Calculated properties

monoclinic HfO2(-111) hydroxylated to 2.3 bridged and 2.3 terminal OH groups/nm², O atom (in C6H18HfN3O3; bonded to C, O and Hf) of the adsorbed product of the step O-Hf(NMe2)3* + O3 → O-Hf(NMe2)2(NMeCH2-OOOH)* (earlier: Hf(NMe2)4 binds at O-H and loses NMe2 as HNMe2), adsorbed at an areal density of 0.76/nm²
functional: r2SCAN ΔSCF on r2SCAN+rVV10 geometries
remark: not checked against measurements; the product may have lower forms; less sure, as electrons probably drifted into a level that the hole pulls down
core-level O 1s binding-energy shift (relative to O bonded to O in gaseous O3): -3.47 eV
final-state (screening) part of the O 1s shift (relative to O bonded to O in gaseous O3): -2.73 eV

B4 zinc oxide, Si_{Zn}-Li_{Zn} pair, charge +1, atom: O with 1 Si at 1.64 Å, 2 Zn at 2.06 Å and 1 Li at 2.22 Å, 1.6 Å from the defect
functional: HSE06 ΔSCF on r2SCAN geometries
remark: such values missed their lab check
core-level O 1s binding-energy shift (relative to the perfect crystal): 1.50 eV

SiO2-covered Si(001) (model #3), O atom (bonded to 2 Si at 1.60 to 1.64 Å with an angle of 149°; 3.0 Å from the defect's centre; 4.2 Å into the amorphous SiO2 from the interface) at interstitial H (charge -1; 4.5 Å into the amorphous SiO2 from the interface) in a stack
functional: PBEsol ΔSCF on HSE06 geometries
remark: atoms' shifts narrowly missed their lab check; one small model of the interface
core-level O 1s binding-energy shift (relative to the mean line inside the amorphous SiO2 without the defect): -1.07 eV
initial-state part of the O 1s shift (relative to the mean line inside the amorphous SiO2 without the defect): -0.86 eV
final-state (screening) part of the O 1s shift (relative to the mean line inside the amorphous SiO2 without the defect): -0.21 eV

a-InGaZnO (In:Ga:Zn = 2:1:2), O atom (neighbours Zn at 2.05 Å (which has 4 O), In at 2.16 Å (5 O), In at 2.32 Å (5 O), In at 2.32 Å (5 O)), quenched structure 1, no defects
functional: LAK ΔSCF on r2SCAN geometries
remark: not checked against measurements; a learned potential made the glass
core-level O 1s binding-energy shift (relative to its element's mean in the defect-free film): -0.56 eV

low-density amorphous InGaZnO4 (4.75 g/cm³), O atom (neighbours Zn at 1.83 Å (which has 3 O), In at 2.15 Å (6 O), In at 2.20 Å (6 O)), quenched structure 8, no defects
functional: LAK ΔSCF on r2SCAN geometries
remark: not checked against measurements; a learned potential made the glass
core-level O 1s binding-energy shift (relative to its element's mean in the defect-free film): -0.91 eV

interface model of orthorhombic HfO2(100) on a-Al2O3, O atom (bonded to 3 Al at 1.79 to 1.96 Å; 4.6 Å into the amorphous Al2O3 from the interface) in a stack
functional: r2SCAN ΔSCF on HSE06 geometries
remark: atoms' shifts narrowly missed their lab check; one small model of the interface; the band offset between the layers probably has the wrong sign
core-level O 1s binding-energy shift (relative to the mean line inside the orthorhombic HfO2): 0.66 eV

amorphous Ga-Zn oxide (Ga:Zn = 1:2), O atom (of a hydroxyl; neighbours Ga at 1.88 Å (which has 4 O), Zn at 1.98 Å (4 O), Zn at 2.24 Å (5 O); H at 1.003 Å; 1.0 Å from the defect) at interstitial H (charge +1; as a hydroxyl; nearest metals Ga at 2.4 Å, Zn at 2.5 Å, Zn at 2.5 Å, Zn at 2.6 Å and Zn at 2.8 Å)
functional: LAK ΔSCF on r2SCAN geometries
remark: a learned potential made the glass; includes a lasting rearrangement of the glass; without the cell's charged background, about 0.2 eV higher per unit of positive charge
core-level O 1s binding-energy shift (relative to its element's mean in the defect-free film): 2.02 eV

amorphous Ga-Zn oxide (Ga:Zn = 5:1), O atom (of a hydroxyl; neighbours Ga at 1.88 Å (which has 5 O), Zn at 2.20 Å (5 O); H at 0.964 Å; 0.96 Å from the defect) at interstitial H (charge -1; as a hydroxyl; nearest metals Ga at 2.6 Å, Zn at 2.7 Å, Ga at 3.1 Å, Ga at 3.2 Å and Ga at 3.3 Å)
functional: LAK ΔSCF on r2SCAN geometries
remark: a learned potential made the glass; metals trap two of the electrons, and in HSE06 such forms are almost never as stable as charge +1; includes a lasting rearrangement of the glass; without the cell's charged background, about 0.2 eV higher per unit of positive charge
core-level O 1s binding-energy shift (relative to its element's mean in the defect-free film): -0.06 eV

non-crystalline Al2O3 carrying 7.2 OH per nm² of surface, O atom (bonded to C, and to Al of the surface) of intact adsorbed EtCOOH, adsorbed at an areal density of 0.90/nm²
functional: PBEsol ΔSCF on r2SCAN+rVV10 geometries
remark: not checked against measurements; one small patch, and a learned potential made the glass; the surface is metastable, as it has a lower form
core-level O 1s binding-energy shift (relative to O bonded to C in gaseous EtCOOH): -0.02 eV

a-InGaZnO (In:Ga:Zn = 3:1:2), O atom (neighbours Zn at 1.92 Å (which has 4 O), Zn at 1.97 Å (4 O), Zn at 2.06 Å (5 O), In at 2.14 Å (5 O)), quenched structure 3, no defects
functional: HSE06 ΔSCF on r2SCAN geometries
remark: not checked against measurements; a learned potential made the glass
core-level O 1s binding-energy shift (relative to its element's mean in the defect-free film): -0.40 eV

a-InGaZnO (In:Ga:Zn = 2:1:1), O atom (neighbours In at 2.15 Å (which has 6 O), In at 2.19 Å (6 O), In at 2.25 Å (6 O), In at 2.27 Å (6 O)), quenched structure 3, no defects
functional: r2SCAN ΔSCF
remark: not checked against measurements; a learned potential made the glass
core-level O 1s binding-energy shift (relative to its element's mean in the defect-free film): -0.29 eV

a-InGaZnO (In:Ga:Zn = 1:1:2), O atom (of a hydroxyl; neighbours Ga at 1.91 Å (which has 4 O), Zn at 2.00 Å (4 O); H at 0.968 Å; 0.97 Å from the defect) at interstitial H (charge +1; as a hydroxyl; nearest metals Ga at 2.4 Å, Zn at 2.5 Å, Ga at 3.2 Å, In at 3.3 Å and In at 3.6 Å)
functional: HSE06 ΔSCF on r2SCAN geometries
remark: a learned potential made the glass; without the cell's charged background, about 0.2 eV higher per unit of positive charge
core-level O 1s binding-energy shift (relative to its element's mean in the defect-free film): 2.35 eV

SiO2/Si0.5Ge0.5(001) strained to Si, O atom (bonded to 2 Si at 1.59 to 1.64 Å with an angle of 155°; 2.7 Å from the defect's centre; 0.3 Å into the amorphous SiO2 from the interface) at an O vacancy with added N (charge -1; 0.1 Å into the Si0.5Ge0.5 from the interface) in a stack
functional: HSE06 ΔSCF
remark: atoms' shifts narrowly missed their lab check; one small model of the interface; the alloy is an ordered stand-in; includes a wider rearrangement of the stack; atoms move off their sites
core-level O 1s binding-energy shift (relative to the same atom without the defect): -0.79 eV

a-In-Zn-O (cation ratio In:Zn = 1:3), O atom (neighbours Zn at 1.90 Å (which has 4 O), Zn at 1.92 Å (4 O), Zn at 2.01 Å (4 O), In at 2.36 Å (6 O); H at 2.27 Å; 2.27 Å from the defect) at interstitial H (charge -1; as H on metal; nearest metals Zn at 1.6 Å, Zn at 1.7 Å, In at 2.7 Å, Zn at 2.7 Å and In at 2.8 Å)
functional: LAK ΔSCF on r2SCAN geometries
remark: not checked against measurements; a learned potential made the glass; usually not the lowest form at this charge; without the cell's charged background, about 0.2 eV higher per unit of positive charge
core-level O 1s binding-energy shift (relative to its element's mean in the defect-free film): -0.24 eV

β-Ga2O3 [C2/m], As on Ga's site, charge 0, on the Ga site with 6 O at 1.94 to 2.07 Å, atom: O with 3 Ga at 1.84 to 1.97 Å and 1 As at 2.38 Å, 2.4 Å from the defect
functional: HSE06 ΔSCF on r2SCAN geometries
remark: such values missed their lab check
core-level O 1s binding-energy shift (relative to the same site in the perfect crystal): -0.54 eV
core-level O 1s binding-energy shift (relative to the mean over O's sites in the perfect crystal): -0.44 eV

amorphous HfO2/amorphous InGa3Zn2O8 heterostructure, O atom (bonded to 1 N at 1.49 Å, 1 Ga at 1.91 Å and 1 Zn at 2.19 Å; bonded to the added N; 6.0 Å into the amorphous InGa3Zn2O8 from the interface) at an O vacancy with added N (charge +1; 6.7 Å into the amorphous InGa3Zn2O8 from the interface) in a stack
functional: PBEsol ΔSCF on HSE06 geometries
remark: atoms' shifts narrowly missed their lab check; one small model of the interface; includes a wider rearrangement of the stack
core-level O 1s binding-energy shift (relative to the same atom without the defect): 1.98 eV
initial-state part of the O 1s shift (relative to the same atom without the defect): 2.11 eV
final-state (screening) part of the O 1s shift (relative to the same atom without the defect): -0.13 eV

a-In-Zn-O (cation ratio In:Zn = 1:1), O atom (of a hydroxyl; neighbours Zn at 2.02 Å (which has 4 O), In at 2.21 Å (6 O), Zn at 2.27 Å (5 O); H at 0.990 Å; 0.99 Å from the defect) at interstitial H (charge +1; as a hydroxyl; nearest metals Zn at 2.4 Å, In at 2.5 Å, Zn at 2.6 Å, In at 2.6 Å and In at 2.7 Å)
functional: HSE06 ΔSCF on r2SCAN geometries
remark: a learned potential made the glass; without the cell's charged background, about 0.2 eV higher per unit of positive charge
core-level O 1s binding-energy shift (relative to its element's mean in the defect-free film): 1.21 eV

c-indium oxide, W_{In}-N_{O} pair, charge +2, on the In site with 6 O at 2.13 to 2.23 Å, atom: O with 1 W at 1.91 Å and 3 In at 2.29 to 2.42 Å, 1.9 Å from the defect
functional: HSE06 ΔSCF on r2SCAN geometries
remark: such values missed their lab check
core-level O 1s binding-energy shift (relative to the perfect crystal): 1.48 eV

α-cristobalite SiO2(101) with 4.9 single silanols per nm², O atom (in CH3Cl2HfO; bonded to C and Hf; accepting an H bond from O) of the adsorbed product of the step O-HfCl3* + MeOH → O-HfCl2(OMe)* + HCl (earlier: HfCl4 binds at O-H and loses Cl as HCl), coverage 0.61 per nm²
functional: r2SCAN ΔSCF on r2SCAN+rVV10 geometries
remark: not checked against measurements; the product may have lower forms
core-level O 1s binding-energy shift (relative to O bonded to H and C in gaseous MeOH): -1.67 eV
initial-state part of the O 1s shift (relative to O bonded to H and C in gaseous MeOH): 0.69 eV
final-state (screening) part of the O 1s shift (relative to O bonded to H and C in gaseous MeOH): -2.36 eV

a-InGaZnO (In:Ga:Zn = 4:2:3), O atom (neighbours Zn at 1.89 Å (which has 4 O), Zn at 1.94 Å (4 O), In at 2.02 Å (6 O); 3.25 Å from the defect) at an O vacancy holding one H (charge -1; as H on metal; the missing O was bonded to 2 In and 1 Ga; nearest metals Ga at 1.7 Å, In at 2.1 Å, Zn at 2.7 Å, In at 3.4 Å and Zn at 3.5 Å)
functional: r2SCAN ΔSCF
remark: not checked against measurements; a learned potential made the glass; it may ionize in a larger cell; metals trap two of the electrons, and in HSE06 such forms are almost never as stable as charge +1; includes a lasting rearrangement of the glass; without the cell's charged background, about 0.2 eV higher per unit of positive charge
core-level O 1s binding-energy shift (relative to its element's mean in the defect-free film): -1.24 eV

interface model of orthorhombic HfO2(100) on a-SiO2, O atom (bonded to 2 Hf at 1.93 to 1.95 Å with an angle of 118°; 0.4 Å into the orthorhombic HfO2 from the interface) in a stack
functional: HSE06 ΔSCF
remark: atoms' shifts narrowly missed their lab check; one small model of the interface
core-level O 1s binding-energy shift (relative to the mean line inside the orthorhombic HfO2): -0.76 eV

a-InGaZnO (In:Ga:Zn = 4:1:1), O atom (neighbours In at 2.06 Å (which has 4 O), Ga at 2.14 Å (5 O), In at 2.19 Å (5 O), Zn at 2.28 Å (5 O); 2.59 Å from the defect) at an O vacancy (charge +2; the missing O was bonded to 3 In and 1 Ga; nearest metals In at 2.2 Å, In at 2.4 Å, Ga at 2.6 Å, In at 2.8 Å and In at 3.8 Å)
functional: LAK ΔSCF on r2SCAN geometries
remark: not checked against measurements; a learned potential made the glass; without the cell's charged background, about 0.2 eV higher per unit of positive charge
core-level O 1s binding-energy shift (relative to its element's mean in the defect-free film): 0.69 eV

2×1-reconstructed Si(100) slab with both atoms of every dimer singly H-terminated, O atom (in C11H21O2; bonded to H and C; donating an H bond to O) of reacted 2,2,6,6-tetramethyl-3,5-heptanedione (enol) (turned into C11H21O2 (with H from the slab, on Si)), adsorbed at an areal density of 0.42/nm²
functional: PBEsol ΔSCF on r2SCAN+rVV10 geometries
remark: not checked against measurements; other products may be lower
core-level O 1s binding-energy shift (relative to O bonded to H and C in gaseous Hthd): -1.10 eV

In-terminated InP(001) capped with Al2O3, O atom (bonded to 3 Al at 1.75 to 1.92 Å; 2.4 Å into the amorphous Al2O3 from the interface) in a stack
functional: r2SCAN ΔSCF on HSE06 geometries
remark: atoms' shifts narrowly missed their lab check; one small model of the interface
core-level O 1s binding-energy shift (relative to the mean line inside the amorphous Al2O3): -0.20 eV